First-principles data

bare GaAs(110), surface Ga atom (bonded to 3 As, and to I of the adsorbate; 0.2 Å below the adsorbate-free surface's top heavy atom) beside reacted SiH2I2 (split into H2ISi (on As) and I (on Ga)), coverage 0.74 per nm² by r²SCAN on r²SCAN+rVV10 geometries (remark: other products may be lower) → ground-state Bader charge of Ga 0.79 e, Bader charge on Ga in the core-hole state, including the charge of the hole 0.74 e
alpha-gallium nitride, Ru$_\text{i}$ center, net charge 0 e by r2SCAN meta-GGA (remark: the ground state's spin is unsure) → average partial charge from Bader analysis of 2 gallium atoms 2.7 Å away from the defect center 1.60 e, average partial charge from Bader analysis of 2 nitrogen atoms 3.0 Å away from the defect center -1.60 e, Bader effective charge of an individual N atom at a distance of 3.4 Å from the defect center -1.61 e, Bader effective charge of an individual Ga atom at a distance of 3.5 Å from the defect center 1.61 e, average partial charge from Bader analysis of 2 nitrogen atoms 3.5 Å away from the defect center -1.60 e, Bader effective charge of an individual Ga atom at a distance of 3.7 Å from the defect center 1.63 e